Computed values

According to DFT-r2SCAN, an O atom (bonded to 3 In and 1 Ga; 3.73 Å from the defect) at an O vacancy (charge 0; the missing O was bonded to 2 In, 1 Ga and 1 Zn; nearest metals Ga at 1.4 Å, In at 2.0 Å, In at 2.2 Å, Zn at 2.6 Å and Ga at 3.2 Å) in amorphous multicomponent oxide with In, Ga and Zn cations in a mole ratio of 3:1:1 (remark: such values missed their lab check; a learned potential made the glass; it may ionize in a larger cell) has an electric quadrupole coupling constant C_Q of the O-17 nucleus of -1.92 MHz and a quadrupolar asymmetry parameter η_Q of 0.17. At the PBEsol ΔSCF on r²SCAN+rVV10 geometries level, a surface O atom (bonded to 2 Hf, and to Al of the adsorbate; 0.1 Å above the adsorbate-free surface's top heavy atom) beside reacted AlCl3 (split into AlCl2 (on Hf and O) and Cl (on Hf)) on bare (001) surface of monoclinic HfO2 (θ = 0.95 nm⁻²) (remark: its lab check passed, but had no case like this; the surface is metastable, as it has a lower form; other products may be lower) shows an O 1s binding energy (referenced to the vacuum level of the adsorbate-free surface, calibrated to one measured line) of 536.32 eV and an O 1s core-level shift with respect to the substrate line of 0.14 eV. At the RPBE//r²SCAN+rVV10 level, the reaction Zr* + NMe3(g) → Zr(NMe3)* at the added Zr atom (originally bonded to 6 F) on β-ZrF4(100) with one added ZrF4 unit (1.54 nm² cell) (remark: not checked against measurements) shows a ΔE_rxn for the ligand-uptake step of -0.55 eV. According to ωB97M-V/SMD//B3LYP-D4 with 12 explicit outer waters, the formation of the [Ge(C6H4O2)2(OH)(H2O)]⁻ anion by H⁺ release from aqueous [Ge(C6H4O2)2(H2O)2] (ligand, in any protonation state: catecholate) (remark: this method missed its lab check; the method's mean absolute error on like measurements is 1.6 log units) has an acid ionization constant (pK_a) at 25 °C of 1.3 and a ΔG°_rxn(25 °C) of 7.5 kJ mol⁻¹. As measured, Ge (Fd-3m) has a defect level above the valence band of 230 meV, or 0.23 eV (for Hg, acceptor). According to DD-r²SCAN, a Hg substitutional (Hg_Ge) in Ge (minimum-energy configuration at every charge state) (remark: the spin is unsure) has an ε(−1/0) − E_v of 0.11 eV, a shift per unit pressure of the (0/-1) defect level measured from the valence band edge, E_T − E_V of 2 meV/GPa and a linear pressure coefficient of E_CBM − ε(0/-1) of 46 meV/GPa. According to optB88-vdW//rev-vdW-DF2, H2O adsorbed on Ru(0001) precovered with 5.9 C2H5 per nm² (1.02 nm² cell) (remark: the same calculation in rev-vdW-DF2 missed its lab check on clean surfaces) has an energy of adsorption (negative = exothermic) of -0.24 eV. According to PBEsol on r²SCAN geometries, interstitial Nb in amorphous ZrB2 (atom relaxed after insertion at the largest voids, unweighted mean over sites) (remark: the same calculation in r2SCAN missed its lab check; a learned potential made the glass; single hops understate the barrier to diffusion) has a lowest hopping barrier (single jump) of 1.96 eV and an E_sol at the TS of the minimum-barrier hop (vs. bulk Nb) of 2.21 eV. At the HSE06//r²SCAN+rVV10 level, SrO-terminated tetragonal SrTiO3(001), initially clean, with 14.9 HF nm⁻² adsorbed (lateral cell area of 1.21 nm²) (remark: a rebuilt layer, which a real surface needn't reach) shows an E_HOMO of the slab's top half (vs. vacuum level) of -7.59 eV and a LUMO level of the upper half of the slab relative to vacuum of -3.71 eV. At the r²SCAN+rVV10 level, the band of the C-C stretch of CH bonded to two C (mixed with the bend of CH bonded to two C and Co; the highest in wavenumber of 4 such; 2 modes per cell) at the reacting site after the step aniline → NHPh* + H* (aniline dissociates at a bond to H) on uncovered (0001) face of cobalt (lateral cell size 0.8 nm²) (remark: such values missed their lab check in r2SCAN+rVV10; the product may have lower forms) shows an intensity-weighted band center in the harmonic approximation of 1453 cm⁻¹ and a vibrational wavenumber in the harmonic approximation with hydrogen exchanged for deuterium of 1404 cm⁻¹. According to optB88-vdW//rev-vdW-DF2, the reaction Ni(CH2CHCH2)(Cp)* → Ni(CH2CHCH2)* + (Cp)* on Ni-terminated δ-Ni2Si(100) (axes b < a < c) precovered with 5.7 CH3 per nm² (simulation cell of 1.05 nm² in the surface plane) (remark: the same calculation in rev-vdW-DF2 missed its lab check on clean surfaces' barriers; the layer rearranges into a higher form than its reference, and a lower one may exist; no saddle, and the path may rise further) has an energy barrier of the proposed pathway from the adsorbed reactant of 0.69 eV. At the DD-PBE0 on HSE06 geometries level, a pair made of O on the N site and N on the O site (O_N–N_O) in N2OSi2 (space group Cmc2_1, #36) (charge -1, spin 1/2, about C1 symmetry, nucleus: N with 2 Si at 1.61 to 1.62 Å, part of the defect, 4.41 Å from the atom with the most spin) (remark: this charge is never the stable one) shows a ¹⁴N isotropic hyperfine coupling constant of 0.04 MHz, a ¹⁴N anisotropic hyperfine constant b (A∥ = a + 2b) of 0.13 MHz, a ¹⁴N NQCC of 0.97 MHz and a ∫(ρ↑ − ρ↓) dV over the atom's Voronoi cell of 0.002 electrons. At the DFT (LDA) level, sphalerite-type AlN with Y occupying 16.7% of the cation sublattice (fully relaxed Al40Y8N48 supercell, one special quasi-random structure) (remark: not checked against measurements) shows a relative energy with respect to the wurtzite phase of 128.7 meV per formula unit.